DFT results

Crystal  Space group  Method  Volume [Å³/atom]
cubic spinel Ge<sub>3</sub>N<sub>4</sub>  -  MACE-MPA-0 (machine-learned potential)  10.3
In3AlGaN2As3  Cm  LDA  19.5